First-principles data

r2SCAN meta-GGA predicts that Pt3B2 (space group R-3c) has a volume of 12 Å³/atom.

DFT (PBEsol) predicts that As1 Cs1 Zn1 (space group C2/m) has a volume of 32 Å³/atom.